- α-cristobalite SiO2(101) (4.9 single silanols per nm²) with adsorbed N2H4, coverage 0.61 per nm², intact: r²SCAN+rVV10 adsorption-induced deformation energy of the surface 0.30 eV, ΔE_def of the adsorbate 0.04 eV, interaction energy between the deformed adsorbate and the deformed surface -1.27 eV, nonlocal dispersion contribution to the adsorption energy -0.14 eV, ΔZPE_ads 0.10 eV, largest harmonic wavenumber of the adsorbed species 3562 1/cm
- CF2 adsorbed on amorphous Al2O3 with 7.2 OH per nm², coverage 0.90 per nm², intact: r²SCAN+rVV10 (remark: one small patch, and a learned potential made the glass; the surface is metastable, as it has a lower form; at best metastable, as a reacted form is lower in r2SCAN+rVV10; a bond of the surface opens) adsorption-induced deformation energy of the surface 3.34 eV, ΔE_def of the adsorbate 0.31 eV, interaction energy between the deformed adsorbate and the deformed surface -4.94 eV, nonlocal dispersion contribution to the adsorption energy -0.18 eV, ΔZPE_ads 0.11 eV, largest harmonic wavenumber of the adsorbed species 1221 1/cm
- H2 adsorbed on hydroxylated monoclinic HfO2(-111), with 2.3 terminal OH, 2.3 bridging OH and 2.3 H2O per nm², coverage 0.76 per nm², intact: r²SCAN+rVV10 adsorption-induced deformation energy of the surface 0.01 eV, ΔE_def of the adsorbate 0.00 eV, interaction energy between the deformed adsorbate and the deformed surface -0.16 eV, nonlocal dispersion contribution to the adsorption energy -0.06 eV, ΔZPE_ads 0.10 eV, largest harmonic wavenumber of the adsorbed species 4260 1/cm
- AlHMe2 adsorbed on Si(100)-(2×1), with one H on each dimer atom, coverage 0.85 per nm², intact: r²SCAN+rVV10 (remark: at best metastable, as a reacted form is lower in r2SCAN+rVV10) adsorption-induced deformation energy of the surface 0.02 eV, ΔE_def of the adsorbate 0.02 eV, interaction energy between the deformed adsorbate and the deformed surface -0.73 eV, nonlocal dispersion contribution to the adsorption energy -0.31 eV